First-principles data

## freestanding (001)-oriented ZrO2 thin film 8 cation layers thick, cut from the ferroelectric orthorhombic Pca2_1 phase, 27 Å² surface cell, each face with 2 O replaced at 2 F per O, polar along [001], faces identified by polarization as cut
r²SCAN+rVV10 results
remark: not checked against measurements; the film left that phase as it relaxed, and what it became depends on the search
average bond distance in metal layer 7 counting from the positively polarised surface: 2.130 Å
average bond distance in metal layer 8 counting from the positively polarised surface: 2.095 Å

## freestanding (011)-oriented Hf0.5Zr0.5O2 thin film 8 cation layers thick, cut from the ferroelectric orthorhombic Pca2_1 phase, spontaneous polarization along c, Hf and Zr on alternating atomic planes, substitutional NH on O sites at 3 per 37 Å² of each surface
r²SCAN+rVV10 results
remark: not checked against measurements; it may have no barrier to the lower form; only metastable
average bond distance in metal layer 7 counting from the positively polarised surface: 2.175 Å
average bond distance in metal layer 8 counting from the positively polarised surface: 2.132 Å